| compound | case | method | remark | IR intensity per cell with the field normal to the surface [km/mol] |
|---|---|---|---|---|
| OH-terminated α-cristobalite SiO₂(101) with 4.9 single Si-OH groups per nm² | band of the bend of OH bonded to Si (mixed with the Si-O stretch of OH bonded to Si; motion of the slab's own bonds; 3 modes per cell) at the reacting site before the step O-HfBr3* + H2O → O-HfBr2(OH)* + HBr (earlier: HfBr4 binds at O-H and loses Br as HBr), cell covering 1.6 square nanometres | r2SCAN+rVV10 | not checked against measurements; less sure, as it couples to atoms that were held | 200 |
| hydrogen-terminated silicon (100)-(2×1) with one hydrogen atom at each end of every dimer | band of the wag of H bonded to Ru and Si (one mode per cell) at the reacting site after the step Si-H* + Ru(EtCp)(dmpd) → Si-Ru(EtCp)* + Hdmpd (dmpd = 2,4-dimethylpentadienyl), cell covering 1.2 square nanometres | rev-vdW-DF2 | not checked against measurements; the product may have lower forms | 1.8 |